{"compound": "HfZrO4", "space_group": "No. 7", "system": "V_O–N_O center, polar orthorhombic phase, Hf and Zr in alternate (001) planes, charge 0, spin 1/2, on the O site with 1 Hf and 2 Zr at a mean 2.11 Å and the O site with 2 Hf and 2 Zr at a mean 2.19 Å, about C1 symmetry, nucleus: Zr with 6 O at 2.10 to 2.22 Å, with the most spin", "method": "PBEsol on HSE06 geometries", "remark": "the isotropic part lacks core polarization", "axial hyperfine parameter b of ⁹¹Zr (defined by A∥ = a + 2b) [MHz]": -15.6}
{"compound": "monoclinic ZrO2", "space_group": "No. 14", "system": "V_O–Cl_O center, charge -2, spin 1/2, on the O site with 4 Zr at a mean 2.21 Å and the O site with 3 Zr at a mean 2.09 Å, about C1 symmetry, nucleus: Zr with 7 O at 2.05 to 2.40 Å, 5.65 Å from the atom with the most spin", "method": "DD-PBE0 on HSE06 geometries", "remark": "hardly checked against measurements for such a metal; the orbital term is left out, and may be large; the isotropic part lacks core polarization", "axial hyperfine parameter b of ⁹¹Zr (defined by A∥ = a + 2b) [MHz]": 0.64}